DFT-LDA run on anatase TiO2, (112) film at +0.5% biaxial strain, space group C2/c, the ideal anatase cell's axes a ≤ b (remark: not checked against measurements) finished: unit-cell edge length a = 3.744 angstrom, lattice parameter b = 3.744 angstrom, unit cell parameter c = 9.489 angstrom, V per formula unit = 33.26 Å^3, max. cell-angle deviation from 90° = 0.5 °
DFT (PBEsol) run on layered hexagonal (held flat) ZnO, stress-free finished: unit-cell edge length a = 3.410 angstrom, c lattice parameter = 4.487 angstrom